compound  case  method  remark  result
amorphous SiO2 with 4.1 OH/nm²  reaction O-H* + RuO4 → O-RuO3(OH)* at a full inhibitor layer of benzotriazole (bound by benzotriazole + OH* → C6H4N3* + H2O; 2.1 per nm²), less one molecule per cell,, 1.45 nm² periodic slab model  optB88-vdW//r²SCAN+rVV10  not checked against measurements; one patch of a glass that a learned potential made; the reference layer relaxed to a lower form; the slab has a lower form  ΔE_TS (vs. separated reactants) 0.73 eV; activation energy E_a referenced to the adsorbed state 1.31 eV; shift of the transition-state energy by the inhibitor, inhibited less uninhibited surface, each at its best site 0.20 eV; energy change of reaction from isolated reactants to adsorbed products 0.52 eV
a-Si3N4 with 4.3 NH2/nm² and 4.3 NH/nm²  reaction Mo(CO)6 → Mo(CO)5* + CO at a full inhibitor layer of acetic acid (bound by AcOH + NH2* → C2H3O2* + NH3; 4.3 per nm²), less one molecule per cell,, 1.16 nm² periodic slab model  optB88-vdW//r²SCAN+rVV10  not checked against measurements; its edge-sharing tetrahedra may be unusually reactive; one patch of a glass that a learned potential made; the slab has a lower form  ΔE_TS (vs. separated reactants) 0.40 eV; activation energy E_a referenced to the adsorbed state 1.17 eV; shift of the transition-state energy by the inhibitor, inhibited less uninhibited surface, each at its best site -0.02 eV; energy change of reaction from isolated reactants to adsorbed products 0.05 eV; reaction energy from the separated reactants to the separated products 0.27 eV
amorphous HfO2 with 6.7 OH/nm²  reaction O-H* + HfCp2Me2 → O-Hf(C5H5)Me2* + CpH (HfCp2Me2 = bis(cyclopentadienyl)dimethylhafnium) at a full inhibitor layer of acetic acid (bound by AcOH + OH* → C2H3O2* + H2O; 6.7 per nm²), less one molecule per cell,, 1.19 nm² periodic slab model  HSE06-D3(BJ)//r²SCAN+rVV10  not checked against measurements; a surface atom is drawn up, over an unknown barrier; from a constrained structure, not a true saddle; one patch of a glass that a learned potential made  ΔE_TS (vs. separated reactants) 1.98 eV; activation energy E_a referenced to the adsorbed state 2.75 eV; shift of the transition-state energy by the inhibitor, inhibited less uninhibited surface, each at its best site 2.12 eV
Mo(110) (clean surface)  reaction [C4H9S]* + Mo(CO)6 → [C4H9S]Mo(CO)5* + CO at a full inhibitor layer of butanethiol (bound by BuSH → C4H9S* + ½ H2; 5.9 per nm²), less one molecule per cell,, 1.54 nm² periodic slab model  r²SCAN+rVV10  not checked against measurements; from a constrained structure, not a true saddle  ΔE_TS (vs. separated reactants) 1.99 eV; activation energy E_a referenced to the adsorbed state 2.50 eV
Ru(0001) (clean surface)  reaction [C4H9S]* + Hf(MeCp)2Me(OMe) → Me* + [C4H9S]Hf(MeCp)2(OMe) (Hf(MeCp)2Me(OMe) = methoxo(methyl)bis(methylcyclopentadienyl)hafnium) at a full inhibitor layer of butanethiol (bound by BuSH → C4H9S* + ½ H2; 5.7 per nm²), 1.57 nm² periodic slab model  rev-vdW-DF2//r²SCAN+rVV10  not checked against measurements; an inhibitor lifts off the surface, over an unknown barrier; from a constrained structure, not a true saddle  ΔE_TS (vs. separated reactants) 6.64 eV; activation energy E_a referenced to the adsorbed state 7.17 eV
W(110) (clean surface)  reaction Mo(PhEt)2 → C16H19Mo* + H* (by C-H scission; Mo(PhEt)2 = bis(ethylbenzene)molybdenum) at a full inhibitor layer of pyridine (bound by pyridine → C5H4N* + ½ H2; 4.7 per nm²), less one molecule per cell,, 1.48 nm² periodic slab model  rev-vdW-DF2//r²SCAN+rVV10  not checked against measurements; a spectator ligand has slipped on or left its metal; a structure isn't fully relaxed; other bonds change too; the inhibitors move aside, over an unknown barrier  ΔE_TS (vs. separated reactants) 0.20 eV; shift of the transition-state energy by the inhibitor, inhibited less uninhibited surface, each at its best site 3.45 eV; energy change of reaction from isolated reactants to adsorbed products -0.60 eV
Cu(111) (clean surface)  reaction C2H5O* + H2O → EtOH + OH* at a full inhibitor layer of ethanol (bound by EtOH → C2H5O* + ½ H2; 4.7 per nm²), 1.48 nm² periodic slab model  r²SCAN+rVV10  this method missed its lab check on layers' densities and losses  ΔE_TS (vs. separated reactants) -0.16 eV; energy change of reaction from isolated reactants to adsorbed products -0.29 eV; reaction energy from the separated reactants to the separated products 0.48 eV; reaction energy for desorption of the gaseous product 0.78 eV
amorphous TiO2 with 4.1 OH/nm²  reaction O-H* + TiCl4 → O-TiCl3* + HCl at a full inhibitor layer of bis(dimethylamino)dimethylsilane (bound by SiMe2(NMe2)2 + H* → SiC4H12N* + C2H7N; 2.0 per nm²), less one molecule per cell,, 1.46 nm² periodic slab model  r²SCAN+rVV10  not checked against measurements; one patch of a glass that a learned potential made  ΔE_TS (vs. separated reactants) -0.47 eV; activation energy E_a referenced to the adsorbed state 0.59 eV; shift of the transition-state energy by the inhibitor, inhibited less uninhibited surface, each at its best site 0.61 eV; energy change of reaction from isolated reactants to adsorbed products -1.00 eV; reaction energy from the separated reactants to the separated products -0.49 eV